Simulation summary

formula, space group, case, functional, result
Cu₇GaAl₄, "P1̄, triclinic", -, DFT (r2SCAN), modulus of rigidity 70 GPa; Young modulus 179 GPa
Ta4MoAs4, I4/m, (120) surface, DFT (PBEsol), surface formation energy 1.47 J/m^2